Simulation summary

With HSE06 on r2SCAN geometries, we obtain for an O atom (neighbours Ga at 1.88 Å (which has 4 O), In at 2.11 Å (5 O), In at 2.14 Å (5 O); 2.93 Å from the defect) at an O vacancy (charge +1; the missing O was bonded to 4 In; nearest metals In at 2.2 Å, In at 2.3 Å, In at 2.3 Å, Ga at 3.3 Å and Ga at 3.6 Å) in amorphous indium-gallium oxide (1:2 In:Ga) (remark: a learned potential made the glass; it may ionize in a larger cell; this form is never the stable one in HSE06) a local s spin magnetization inside the PAW sphere of 0.011 electrons and a p spin population ρ_p inside the atom's PAW sphere of 0.064 electrons. With PBEsol, we obtain for Ti(0001)-supported Ti4 cluster (lowest in energy among the heaped or upright isomers) (remark: the program warned about an electronic state; the slab's magnetism may be an artefact) a shortest Ti-Ti distance in the cluster of 2.50 Å, a distance to the nearest surface Ti atom of 2.69 Å, a m_s of the cluster (Hirshfeld, net) of 1.2 Bohr magnetons and an E_adh, frozen free-cluster reference (positive = bound) of 9.03 eV.